fcc Ir(111) / 4 atomic planes of CsCl-type NiAl(110) / fcc Ir(111) junction, listed from the bottom up, matched at 13:7:13 surface cells, strained by up to 1.8%, close-packed rows parallel, the two leads twinned by DFT (r2SCAN) (remark: an idealized interface) → net Bader charge of the lower Ir normalized to interface area -7.7 e/nm², net Bader charge of the NiAl normalised by interface area 15.5 e/nm², Q_Bader/A of the upper Ir -7.7 e/nm²
fcc-Ir(111)/rs-TaN(001)/fcc-Ir(111) with a 4-atomic-layer TaN film, bottom layer first, near-coincidence cell with 15, 10 and 15 surface unit cells, strain no more than 1.5%, twist angles between neighbouring crystals' close-packed directions θ_1 = 4°, θ_2 = 4°, leads mutually twinned by DFT (r2SCAN) (remark: an idealized interface) → net Bader charge of the lower Ir normalized to interface area -5.7 e/nm², net Bader charge of the TaN normalised by interface area 11.3 e/nm², Q_Bader/A of the upper Ir -5.7 e/nm²
the fcc Ir(111) / CsCl-type RhAl(110) junction, listed from the bottom up, matched at 15:8 surface cells, strained by up to 1.6%, close-packed rows parallel by DFT (r2SCAN) (remark: an idealized interface) → net Bader charge of the lower Ir normalized to interface area -5.8 e/nm², net Bader charge per area of the upper RhAl 5.8 e/nm²